crystal & symmetry & case & method & shortest C-Ru interatomic distance [angstrom] & shortest C-Al interatomic distance [angstrom] & distance from C to the nearest ideal Al lattice site (vacant) [angstrom] \\
\hline
Al3Ru2 & #139 & C bound to the Ru vacancy, C with 4 Ru and 1 Al neighbors, one Al leaving its site to form the antisite Al_Ru & DFT-r2SCAN & 2.05 & 2.09 & 0.91 \\